Simulation summary

[r²SCAN] tetragonal ordered Ga0.6Al0.4N (space group I-4m2, no. 119), at p = 4 GPa (remark: without LO-TO splitting): highest zone-center phonon frequency = 818 cm-1